Simulation summary

## Ge$_4$SnSiN$_8$ in P1, neutral N monovacancy (site 2 of 8), 28-atom host supercell
r2SCAN+D3(BJ) results
calculated energy gap between occupied and unoccupied states: 0.053 eV

## Sn2GeSi5 in Pmm2, neutral Ge-on-Si antisite (next to 1 Ge, 2 Si and 1 Sn), 32-atom cell
PBEsol results
calculated energy gap between occupied and unoccupied states: 0.000 eV

## monoclinic ordered Al<sub>0.25</sub>In<sub>0.25</sub>Ga<sub>0.5</sub>Sb in Pm
LDA results
calculated energy gap between occupied and unoccupied states: 0.000 eV

## BiSbSe$_3$ in R3m, substitutional Sn impurity at the Sb site, site fraction 1/7
LDA results
calculated energy gap between occupied and unoccupied states: 0.000 eV